Simulation summary

| Crystal | Space group | System | Functional | Formation energy [eV/atom] |
|---|---|---|---|---|
| ZrSi$_{4}$GeN$_{8}$ | I$\bar{4}$, no. 82 | - | PET-MAD-S 1.6 (machine-learned potential) | -1.02 |
| ordered W$_{0.5}$Mo$_{0.5}$Te$_{2}$ | Pmmn, no. 59 | 2D sheet, 1 layer | rev-vdW-DF2 | -0.07 |